With rSCAN, we obtain for B1 lead selenide (remark: without LO-TO splitting) a highest optical phonon frequency at Γ of 28 cm^-1. Experiment gives it a zone-centre TO phonon of 44 cm⁻¹ (NaCl type, 77 K).
With PET-OMat-S (machine-learned potential), we obtain for HfSiC2 (R3m) a lowest optical phonon frequency at Γ (imaginary shown as negative) of 127.9 cm^-1.
With LAK, we obtain for SiCO4 (P21, monoclinic) (+2.4% biaxial strain in the (001) plane) a calculated E_g of 6.8 eV.
With r2SCAN+D4, we obtain for In4Se3S (P-6m2, hexagonal) (remark: doubtful: it includes the strain energy of another functional's geometry) a formation energy from the elements of -0.7 eV atom⁻¹.
Calculations on SrCaTi2O6 (P4/mmm, tetragonal) with DFT (PBE) yield an average electron effective mass of 0.57 m_e.
With GW (G₀W₀@LDA), we obtain for cubic potassium niobate (-1% biaxial strain in the (001) plane) a calculated E_g of 2.6 eV.
Calculations on In6Se5S (Cm, monoclinic) with r2SCAN+D4 yield a directionally averaged hole effective mass (harmonic mean) of 0.239 m_e.
Calculations on a freestanding sheet of SnSSe (on the lattice of PtSSe) with HSE06 hybrid DFT yield a calculated smallest valence-to-conduction band gap at the same k-point of 2.174 eV.